Computed values

## one Fe adatom on H/Si(100)-(2×1) with H–Si–Si–H dimers
r2SCAN+rVV10 results
remark: the adatom is metastable, as it's lower once it enters or rearranges the surface; it lies within the top layers, so is no ordinary adatom
d(ad–Si), shortest, most stable site: 2.15 Å
vertical distance above the outermost atom of the clean surface, at the minimum-energy site: -1.69 Å
Bader charge in the ground-state adsorption site: -0.34 e
adatom spin moment magnitude (Hirshfeld) at the preferred adsorption site: 1.49 μ_B